[PBE+D3] RbCu4S3 (P4/mmm, tetragonal), +1.8% shear strain between [110] and [001]: average DOS within approximately ±0.2 eV of the Fermi level = 0.471 states/eV per atom, strain energy = 0.424 meV atom⁻¹, σ_shear = 0.408 GPa
[PBE+D3(BJ)] WMo3S8 (Imm2), +2% biaxial strain in the (010) plane: cell volume per atom = 17.9 A^3/atom